Calculated properties

At the r²SCAN+D3(BJ) level, BiSbS3 (space group No. 12) shows an average bond length from Bi to its 3 closest atoms of 2.599 Å.